Hf3GeO8 (I-42m)
functional: PBEsol
lowest q = 0 optical phonon frequency ν_opt (minus sign if imaginary): 92.32 1/cm
directionally averaged lattice thermal conductivity κL at 300 K: 3.583 W/mK
300 K lattice thermal conductivity (LTC) transverse to the c axis: 3.758 W/mK
κL,c(300 K): 3.233 W/mK
average lattice thermal conductivity of the isotopically pure crystal at 300 K: 3.591 W/mK